{"formula": "W2CrMn", "sg": "Fm-3m, no. 225", "case": "on the lattice of Nb2CrMn", "xc": "r²SCAN+SOC", "density of states within about 0.2 eV of the Fermi energy [states/eV per atom]": 0.765, "maximum atom-resolved spin moment [μ_B]": 2.527, "largest absolute orbital contribution to an atom's magnetic moment [μ_B]": 0.049}
{"formula": "Ni4Au2Ag3", "sg": "C2/m", "xc": "GGA-PBEsol", "density of states within about 0.2 eV of the Fermi energy [states/eV per atom]": 1.171, "spin polarisation in the vicinity of the Fermi level [%]": -43.78, "maximum atom-resolved spin moment [μ_B]": 0.207}
{"formula": "SnGeSe2", "sg": "Pm, no. 6", "case": "-0.75% uniaxial strain along [010]", "xc": "LDA", "electron effective mass m* [m0]": 0.32}
{"formula": "Mg2CdSnO4", "sg": "Imm2, no. 44", "xc": "r²SCAN", "harmonic mean of the directional hole effective masses [m0]": 0.482}
{"formula": "Na4WO5", "sg": "I4, no. 79", "xc": "GGA-PBEsol", "V/N [Å^3/atom]": 12.6}
{"formula": "Na2ZnSiSe4", "sg": "I-42m, no. 121", "case": "on the lattice of Na2CdSiSe4", "xc": "DD-r²SCANH", "calculated band gap [eV]": 2.41}
{"formula": "Ni2CuIn2", "sg": "P-3m1, no. 164", "case": "+1.5% biaxial strain in the (0001) plane", "xc": "optB88-vdW", "density of states within about 0.2 eV of the Fermi energy [states/eV per atom]": 0.565}
{"formula": "delafossite PdCoO2", "sg": "R-3m", "case": "+3.6% shear strain between [1-100] and [0001]", "xc": "PBEsol+DMFT", "largest local d moment surviving at long times in the paramagnet [μ_B]": 0.078, "maximum equal-time d-shell moment [μ_B]": 1.037, "quasi-particle mass in units of the bare band mass": 1.233}
{"formula": "Rb2VSeCl5", "sg": "I4mm", "case": "on the lattice of Rb2NbSeCl5", "xc": "r²SCAN", "strong-absorption onset (α = 10 μm⁻¹) [eV]": 1.732, "589 nm reflectivity [%]": 27.06, "index of refraction at 589 nm": 2.554, "k at 589 nm": 1.172, "index of refraction at 193 nm": 1.246, "k at 193 nm": 0.339}
{"formula": "Hf3TeSeS4", "case": "two-dimensional (2D) nanosheet", "xc": "rSCAN", "ionisation energy [eV]": 6.13}
{"formula": "Co5Cu2", "sg": "C2/m, no. 12", "xc": "r²SCAN", "density of states within about 0.2 eV of the Fermi energy [states/eV per atom]": 0.673, "spin polarisation in the vicinity of the Fermi level [%]": -62.88, "maximum atom-resolved spin moment [μ_B]": 1.892}
{"formula": "Ta3NbFe4Co4Ga4", "sg": "P-43m, no. 215", "case": "at 2 GPa", "xc": "PBEsol+DMFT", "largest local d moment surviving at long times in the paramagnet [μ_B]": 0.554, "maximum equal-time d-shell moment [μ_B]": 1.740, "quasi-particle mass in units of the bare band mass": 1.814}
{"formula": "Pd3PtTe6", "sg": "R3m, no. 160", "xc": "MACE-MPA-0 (machine-learned potential)", "softest optical mode frequency at q = 0 (negative if unstable) [cm^-1]": 17.30}
{"formula": "Mg2CdS2Te", "sg": "Cmc21, no. 36", "xc": "HSE06", "formation energy from the elements [eV per atom]": -1.15}
{"formula": "Cu2CdHfSe4", "sg": "I-42m, no. 121", "case": "+1% uniaxial strain along [001], other dimensions held", "xc": "optB88-vdW", "calculated band gap [eV]": 0.87}
{"formula": "iridium dioxide (IrO2)", "sg": "Pa-3, no. 205", "xc": "GGA-PBEsol", "density of states within about 0.4 eV of the Fermi energy [states/eV per atom]": 0.615}